DFT results

- Zn on Ru's site in amorphous Ru50Ta50, mean over sites: RPBE on r²SCAN geometries (remark: not checked against measurements; a learned potential made the glass; only 2 sites gave a value; sites were chosen for an easy hop of the host's atom) solute–vacancy binding energy for an adjacent Ru vacancy (positive = attraction) -0.12 eV, ΔE‡ for the hop into a neighboring Ru vacancy 0.40 eV
- Be atom occupying an Ru site in amorphous Ru50Ti50, averaged over the different sites: PBEsol on r²SCAN geometries (remark: not checked against measurements; a learned potential made the glass; sites were chosen for an easy hop of the host's atom) solute–vacancy binding energy for an adjacent Ru vacancy (positive = attraction) -0.37 eV, ΔE‡ for the hop into a neighboring Ru vacancy 0.50 eV